DFT results

## BaPt₂P₃ (P2₁/c, no. 14), H in an interstitial position (Hᵢ), growth conditions giving the lowest defect formation energy
r²SCAN with HSE06 band edges results
formation energy with Fermi level in mid gap: 0.76 eV

## α-quartz germania, P-vacancy pair (P_Ge–V_Ge)
PBE0 results
remark: P_Ge–v_Ge(-3) may not be converged; P_Ge–v_Ge can rearrange into a lower defect; v_Ge(-4) may not be converged; v_Ge can rearrange into a lower defect
binding energy (positive if they attract) (P_Ge(+1) + v_Ge(-4) → P_Ge–v_Ge(-3)): 2.76 eV

## Pr₂O₂Te (praseodymium oxytelluride) (I4/mmm, no. 139), Mg substituting for Pr (Mg_Pr)
r²SCAN with HSE06 band edges results
remark: further charges may be stable
zero phonon line (electron capture at charge 0): 2.17 eV

## chalcopyrite CuBS₂ (102) surface, outermost layer S, subsurface Cu₂B₂S₂, from the bulk band edges
HSE results
electron affinity: 3.26 eV

## alpha-aluminum oxide, Zn-Cu pair (Zn_Al–Cuᵢ)
HSE results
remark: the host may rearrange around Zn_Al–Cu_i(-2); Zn_Al–Cu_i can rearrange into a lower defect; the host may rearrange around Cu_i(-1)
binding energy (positive if they attract) (Fermi level at the conduction band's bottom): 0.16 eV

## NaGa₂PaBr₈ (P2/m, no. 10)
r²SCAN+rVV10 results
formation energy: -1.22 eV per atom

## Heusler Ni₂NbGa (100) surface, outermost layer a half-occupied layer of Ni, subsurface NbGa
r²SCAN results
work function: 4.52 eV

## Sr₂BiV₃O₁₁ (100) surface (P-1, no. 2), outermost layer O, subsurface O
r²SCAN results
tensile surface stress averaged over directions: 0.9 N/m

## columbite-type nickel metavanadate (010) surface, outermost layer 2 O, subsurface 4 O, from the bulk band edges
HSE results
ionization energy: 8.84 eV

## lammerite (copper arsenate) (P2₁/c, no. 14), (100)-oriented surface, outermost layer Cu, subsurface a half-occupied layer of O and O
r²SCAN results
moment within spheres of topmost atoms (Cu): 0.63 μB

## WZ indium arsenide (10-10) surface, outermost layer InAs, subsurface InAs, from the bulk band edges
r²SCAN+rVV10 results
ionization energy: 5.06 eV
measured: InAs (F-43m): ionisation energy = 5.31 eV (photothreshold)

## breyite (CaSiO3) (P-1), interstitial Si
HSE results
transition level above valence band (-1/-2): 5.05 eV
transition level below conduction band (-1/-2): 1.56 eV

## hexagonal gallium(III) sulfide, interstitial Ga (Gaᵢ)
DD-RSH-CAM results
transition level above valence band (+3/+1): 2.08 eV
transition level below conduction band (+3/+1): 1.43 eV
transition level above valence band (+1/0): 2.36 eV
transition level below conduction band (+1/0): 1.15 eV
transition level above valence band (0/-1): 3.14 eV
transition level below conduction band (0/-1): 0.37 eV

## ordered Hf₀.₅Zr₀.₅O₂ (Pc, no. 7), Ti-Y pair (Ti_Hf–Y_Hf), ordered alloy structure
HSE results
remark: the host may rearrange around Ti_Hf–Y_Hf(+1)
transition level above valence band (+1/0): 0.60 eV
transition level below conduction band (+1/0): 4.99 eV

## Ta2Ni0.25Si0.75 (I4/mcm), random alloy
r²SCAN results
mixing energy: -37.6 meV/atom
interaction parameter: -0.601 eV per shared site
density: 13.85 g/cm³
volume above Vegard's law: 0.1 %

## BaGa₂Se₄ (Cccm, no. 66), Se vacancy (V_Se), crystallographic site 8l, frac. coords. 0.24 0.91 0, growth regime where the defect forms most easily
r²SCAN+rVV10 with HSE06 band edges results
formation energy with Fermi level at valence band top (charge +2): -0.51 eV
formation energy with Fermi level at valence band top (charge +1): 0.38 eV
formation energy with Fermi level at valence band top (charge 0): 1.48 eV
formation energy with Fermi level at valence band top (charge -1): 4.10 eV
formation energy with Fermi level at valence band top (charge -2): 6.85 eV

## Ag₂InGaSe₄ (I-4, no. 82), F substituting for Se (F_Se), growth conditions giving the lowest defect formation energy
r²SCAN+rVV10 with HSE06 band edges results
formation energy with Fermi level at valence band top (charge +1): 0.69 eV
formation energy with Fermi level at valence band top (charge -1): 2.46 eV

## Mn₃SbTe₃ (11-20) surface (P6₃/m, no. 176), outermost layer a half-occupied layer of Sb, subsurface Mn
r²SCAN+rVV10 results
work function: 5.08 eV

## GeSe (germanium selenide) (R-3m, no. 166)
r²SCAN+rVV10 results
exfoliation energy: 28.3 meV/Å²
exfoliation energy: 172 meV/atom
layer step in vacuum level: 0.31 eV
layer thickness between outermost nuclei: 1.43 Å

## Zn₂MoO₄(TeO₃) (P2₁, no. 4), Li substituting for Zn (Li_Zn), position 2a, x/a = 0.02, y/b = 0, z/c = 0.26
r²SCAN with HSE06 band edges results
transition level above valence band (+1/-1): 1.22 eV
transition level below conduction band (+1/-1): 3.58 eV

## Y₃Ru₄Ge₁₃ (110) surface (Pm-3n, no. 223), outermost layer 3 Ge, subsurface Ru₂Ge and, on the other side, outermost layer Y, subsurface 2 Ge
r²SCAN results
mean surface energy: 1.21 J/m²
mean tensile surface stress averaged over directions: 1.0 N/m

## Y₀.₆₆₇Sc₅.₃₃₃WO₁₂ (R-3, no. 148), disordered solid solution
r²SCAN results
mixing energy: 7.2 meV/atom
interaction parameter: 0.232 eV per shared site
density: 5.10 g/cm³
volume above Vegard's law: 0.2 %

## NaGaBr₄ (sodium tetrabromogallate) (Pnma, no. 62), (100)-oriented surface, outermost layer 2 Br, subsurface Na, from the bulk band edges
HSE results
ionization energy: 7.68 eV

## Lu2WO6 (P2/c), (013) surface, ending in half a plane of O over O, from the bulk band edges
HSE results
electron affinity: 3.24 eV

## RbSm(CO₃)₂ (110) surface (C2/c, no. 15), outermost layer O, subsurface Rb, from the bulk band edges
r²SCAN results
remark: 4f levels left out
ionization energy: 6.73 eV

## SrTiSiO₅ (C2/c, no. 15), Ti on the Sr site (Ti_Sr), growth conditions giving the lowest defect formation energy
r²SCAN with HSE06 band edges results
remark: further charges may be stable
formation energy with Fermi level at valence band top (charge +2): -5.43 eV
formation energy with Fermi level at valence band top (charge +1): -2.60 eV
formation energy with Fermi level at valence band top (charge 0): 1.89 eV

## ordered Hf₀.₇₅Ti₀.₂₅O₂ (001) surface (I-42m, no. 121), outermost layer 2 O, subsurface HfTi, from the bulk band edges
HSE results
electron affinity: 3.62 eV

## NaYRuH6 (F-43m), Mg on Y's site
r²SCAN with HSE06 band edges results
remark: further charges may be stable
zero phonon line (electron capture at charge 0): 2.65 eV
relaxation energy (electron capture at charge 0): 0.76 eV
mean phonon energy (electron capture at charge 0): 68 meV
lower bound on the Huang Rhys factor (electron capture at charge 0): 11.2
classical barrier to nonradiative capture (electron capture at charge 0): 1.17 eV
emission peak if radiative (electron capture at charge 0): 1.89 eV

## MgPdSi (P21/c), (001) surface, ending in Pd over Mg
r²SCAN results
tensile surface stress averaged over directions: 1.3 N/m

## Li₈PbO₆ (octalithium plumbate) (R-3, no. 148), Pb vacancy (V_Pb)
r²SCAN with HSE06 band edges results
remark: further charges may be stable
unpaired electrons (charge -2): 2
unpaired electrons (charge -3): 1
unpaired electrons (charge -4): 0.00

## Cu<sub>2</sub>BeSiTe<sub>4</sub> (No. 121), Sm substituting for Cu
r²SCAN+rVV10 with HSE06 band edges results
remark: further charges may be stable
zero phonon line (electron capture at charge +1): 0.50 eV
relaxation energy (electron capture at charge +1): 0.24 eV
mean phonon energy (electron capture at charge +1): 19 meV
classical barrier to nonradiative capture (electron capture at charge +1): 0.07 eV

## chalcopyrite MgSnP₂, Sn vacancy (V_Sn)
r²SCAN with HSE06 band edges results
remark: further charges may be stable
emission width at 300 K (electron capture at charge +1): 0.41 eV